Calculated properties

The reaction BH2* → BH* + H* (decomposition of an adsorbed fragment; the group's H moves to a surface C atom that is bonded to its site) at the two atoms of one dimer (C-BH2 and bare C) on diamond(001)-2×1, otherwise covered with H (1.01 nm² cell) was studied in ωB97M-V//r²SCAN+rVV10 (remark: r2SCAN+rVV10 missed its lab check on barriers; other bonds change too; the surface rearranged as it relaxed), where its Ea,rev equals 0.86 eV.
Within r2SCAN meta-GGA, an In atom (bonded to 5 O; 2.78 Å from the defect) at an O vacancy holding one H (charge -1; as H on metal; the missing O was bonded to 1 In and 2 Ga; nearest metals Ga at 1.5 Å, In at 1.6 Å, Ga at 2.3 Å, Ga at 3.3 Å and In at 3.4 Å) in a-InGaO (In:Ga = 1:2) (remark: such values missed their lab check, which had only other elements; a learned potential made the glass; metals trap two of the electrons, and in HSE06 such forms are almost never as stable as charge +1) is found to have a C_Q (e²qQ/h) of ¹¹⁵In of -102 MHz and an EFG asymmetry parameter η of 0.48.
A C atom (in C6H19HfN3; bonded to 3 H and N; C-N 1.46 Å; one of 4 alike) of reacted Hf(NMe2)4 (split into C6H19HfN3 (with H from the slab, on Hf and O) and C2H7N (with H from the slab, with no bond to the surface)) on (-111)-oriented monoclinic HfO2 with a hydroxylated surface holding 2.3 terminal OH, 2.3 bridged OH and 2.3 H2O per square nanometre (coverage 0.76 per nm²) was studied in r²SCAN on r²SCAN+rVV10 geometries (remark: other products may be lower), where its Bader charge on C in the ground state equals 0.31 e, its Q_Bader of C (final state, incl. core-hole charge) equals -0.80 e, its extra electrons in the adsorbate's Bader volumes with the core hole relative to the ground state (overestimate of charge transfer) equals 0.17 and its peak-to-peak variation of the initial-state carbon 1s shift among like atoms equals 0.59 eV.
Within HSE06 hybrid DFT, Al(Hf)–W(Hf) in HZO (Pc) (polar orthorhombic phase, Hf and Zr in alternate (001) planes, charge 0, spin 1/2, about C1 symmetry, nucleus: O with 1 Al at 2.07 Å, 2 Zr at 2.16 to 2.35 Å and 1 W at 2.23 Å, 2.23 Å from the atom with the most spin) is found to have an oxygen-17 hyperfine interaction tensor eigenvalue closest to zero of 1.72 MHz, an oxygen-17 hyperfine interaction tensor eigenvalue with the middle absolute value of 3.33 MHz, a ¹⁷O principal hyperfine coupling constant (largest in magnitude) of -9.99 MHz and a core-polarization contribution to the ¹⁷O isotropic hyperfine coupling constant of 2.18 MHz.
Pt_1 on Hf(0001) was studied in DFT (PBEsol) (remark: the same calculation in r2SCAN+rVV10 missed its lab check on barriers), where its Ed (hopping, easiest direction) equals 0.365 eV.
Interstitial Fe in TaB2 (P6/mmm) was studied in optB86b-vdW on r²SCAN geometries (remark: not checked against measurements; it pushes an atom of B off its site), where its heat of solution of Fe from bulk iron equals 4.25 eV.
Within r²SCAN on r²SCAN+rVV10 geometries, a free-standing (111) film of 6 cation layers cut from polar orthorhombic (Pca21) HfO2 (polar axis c, with 1 × (OH⁻ added on the positive face and H⁺ added on the negative face), doped with 2 Y for Hf and 1 O vacancy per 45 Å² cell, dopants in the outermost cation layer at the polarization's positive face) (remark: the same calculation in r2SCAN+rVV10 missed its lab check; includes a lasting rearrangement of the host) is found to have an energy of segregation from the film centre (negative if exothermic) of -1.261 eV per Y.
Within r²SCAN+rVV10//rev-vdW-DF2, CH3CH2CH2C* dissociation to CH3CH2CHC* + H* on the RuAl(110) surface exposing both Al and Ru (remark: not checked against measurements; the slab's lower magnetic state isn't used) is found to have a reaction energy with each species adsorbed separately of -0.04 eV.
Within r2SCAN meta-GGA, rock salt ZnO with Ge on 2.08% of the cation sites and compensating vacancies on 2.08% of the cation sites (stress-free, one quasi-random Zn46GeO48 cell) (remark: not checked against measurements) is found to have an a lattice parameter of 4.264 Å.
Within r2SCAN meta-GGA, scandium nitride (Fm-3m) is found to have a q_Bader(Sc), 6-fold N-coordinated site of 1.87 e and a q_Bader(N), 6-fold Sc-coordinated site of -1.87 e.
Interstitial niobium diffusion in Ti2AlN (P63/mmc) was studied in optB86b-vdW on r²SCAN geometries (remark: not checked against measurements), where its migration energy in the (001) plane equals 0.51 eV and its transition-state solution energy of Nb, highest saddle, vs. elemental bulk Nb equals 3.81 eV.
Within a mean-field microkinetic model on optB88-vdW//rev-vdW-DF2 (worse than guessing on published processes), MoBr4-then-(CH3)3CNH2 thermal ALD of Mo2N on Mo/N-terminated β-Mo2N (001) (doses: 10 Pa for 2 s then 100 Pa for 10 s, with 5 s purges) (remark: this model missed its lab check; the model lacks some of a nitride's states, so a lack of growth may be false; growth from the precursor alone may be false; no growth of Mo2N; that may be false, as this functional puts deposition too far uphill) is found to have a net growth per cycle (GPC) of Mo at 300 °C of 0.011 atoms/nm² and a net growth per cycle (GPC) of N at 300 °C of 0.00 atoms/nm².
Within r2SCAN meta-GGA, cobalt aluminide (Pm-3m) (in uniaxial strain normal to (100), lateral lattice held) (remark: run without spin, though a magnetic state lies lower at the highest stress) is found to have a volume change at 18% tensile strain of 18.0 %, a volume change at 21% tensile strain of 21.0 %, a volume change at 24% tensile strain of 24.0 % and a volume change at 27% tensile strain of 27.0 %.
A Zn atom (bonded to 5 O; to 4 O without the defect; 3.18 Å from the defect) at an O vacancy (charge +2; the missing O was bonded to 2 Ga and 1 Zn; nearest metals Ga at 2.1 Å, Ga at 2.4 Å, Ga at 2.8 Å, Ga at 3.0 Å and Zn at 3.2 Å) in a-In–Ga–Zn–O with cation ratio In:Ga:Zn = 1:4:1 was studied in HSE06 on r²SCAN geometries (remark: such values missed their lab check; a learned potential made the glass; the sign means little, as η is near 1), where its QCC C_Q for Zn-67 equals -31.5 MHz.
Within HSE06 hybrid DFT, Pt on Ga's site in wurtzite GaN (P63mc) (charge -1, spin 1, about C3v symmetry, nucleus: N with 3 Ga at 1.90 Å and 1 Pt at 2.09 Å, 2.09 Å from the atom with the most spin) is found to have a smallest-magnitude principal value of the ¹⁴N hyperfine tensor of 1.37 MHz, a ¹⁴N principal hyperfine coupling constant (middle by magnitude) of 1.37 MHz, a largest-magnitude principal value of the ¹⁴N hyperfine tensor of -3.60 MHz and a part of the ¹⁴N hyperfine constant a_iso due to core-electron spin polarization of -1.27 MHz.
A Zr atom (bonded to 4 N, and to O of the surface) of intact adsorbed Zr(NMe2)4 on amorphous Al2O3 with 7.2 OH per nm² (coverage 0.45 per nm²) was studied in HSE06 ΔSCF on r²SCAN+rVV10 geometries (remark: not checked against measurements; one small patch, and a learned potential made the glass; the surface is metastable, as it has a lower form; at best metastable, as a reacted form is lower; less sure for a transition metal in a compound), where its Zr 3d5/2 core-level shift vs. Zr bonded to 4 N in gas-phase Zr(NMe2)4 equals 0.65 eV.